DFT results

crystal & symmetry & method & remark & result \\
\hline
C$_4$H$_2$Cl$_2$N$_2$ & P2$_1$/c & r2SCAN+rVV10 & - & elastic stiffness constant C$_{44}$ 2.7 GPa; elastic stiffness constant C$_{55}$ 7.7 GPa; elastic stiffness constant C$_{66}$ 9.8 GPa; elastic stiffness constant C$_{15}$ 6.9 GPa; elastic stiffness constant C$_{25}$ 3.3 GPa; elastic stiffness constant C$_{35}$ -1.3 GPa \\
In7Te & Fm-3m & r²SCAN & elastically unstable & elastic stiffness constant C$_{11}$ 27.9 GPa; elastic stiffness constant C$_{12}$ 38.6 GPa; elastic stiffness constant C$_{44}$ 6.9 GPa \\
Ag2HgGeTe2S2 & C2 & r2SCAN+rVV10 & - & elastic stiffness constant C$_{46}$ 1.9 GPa \\
C$_6$H$_7$BrO$_4$ & P$\bar{1}$ & r2SCAN+rVV10 & - & elastic stiffness constant C$_{45}$ 2.1 GPa; elastic stiffness constant C$_{46}$ -0.9 GPa; elastic stiffness constant C$_{56}$ -1.2 GPa \\
SmZnTl & P63/mmc & r²SCAN & - & elastic stiffness constant C$_{11}$ 148 GPa; elastic stiffness constant C$_{12}$ 44.8 GPa; elastic stiffness constant C$_{13}$ 40.6 GPa; elastic stiffness constant C$_{33}$ 87.1 GPa; elastic stiffness constant C$_{44}$ 54.5 GPa \\
Cs$_2$SiSe$_3$ & C2/m & r2SCAN+rVV10 & - & elastic stiffness constant C$_{46}$ 0.6 GPa \\
Ag$_3$Mn(PO$_4$)$_2$ & P$\bar{1}$ & r2SCAN+U & - & elastic stiffness constant C$_{11}$ 151 GPa; elastic stiffness constant C$_{12}$ 74.2 GPa; elastic stiffness constant C$_{13}$ 83.1 GPa; elastic stiffness constant C$_{22}$ 126 GPa; elastic stiffness constant C$_{23}$ 75.7 GPa; elastic stiffness constant C$_{33}$ 123 GPa \\
La$_2$Rh$_3$Ir$_2$B$_4$ & Fmmm & r²SCAN & - & elastic stiffness constant C$_{11}$ 410 GPa; elastic stiffness constant C$_{12}$ 113 GPa; elastic stiffness constant C$_{13}$ 110 GPa; elastic stiffness constant C$_{22}$ 281 GPa; elastic stiffness constant C$_{23}$ 134 GPa; elastic stiffness constant C$_{33}$ 378 GPa \\
CaY3In2 & Pmma & r²SCAN & - & elastic stiffness constant C$_{11}$ 94.7 GPa; elastic stiffness constant C$_{12}$ 20.3 GPa; elastic stiffness constant C$_{13}$ 20.5 GPa; elastic stiffness constant C$_{22}$ 100 GPa; elastic stiffness constant C$_{23}$ 44.3 GPa; elastic stiffness constant C$_{33}$ 97.7 GPa \\
(NH$_4$)$_2$In$_2$B$_2$P$_4$O$_{16}$(OH)$_2$ & P$\bar{1}$ & r²SCAN & - & elastic stiffness constant C$_{45}$ -1.5 GPa; elastic stiffness constant C$_{46}$ -10.2 GPa; elastic stiffness constant C$_{56}$ -2.0 GPa \\
CrCoSi & Pnma & r²SCAN & - & elastic stiffness constant C$_{11}$ 252 GPa; elastic stiffness constant C$_{12}$ 103 GPa; elastic stiffness constant C$_{13}$ 96.4 GPa; elastic stiffness constant C$_{22}$ 321 GPa; elastic stiffness constant C$_{23}$ 95.7 GPa; elastic stiffness constant C$_{33}$ 373 GPa \\
Sc2PdSn & P21/m & r²SCAN & - & elastic stiffness constant C$_{11}$ 161 GPa; elastic stiffness constant C$_{12}$ 78.0 GPa; elastic stiffness constant C$_{13}$ 57.4 GPa; elastic stiffness constant C$_{22}$ 158 GPa; elastic stiffness constant C$_{23}$ 78.9 GPa; elastic stiffness constant C$_{33}$ 104 GPa \\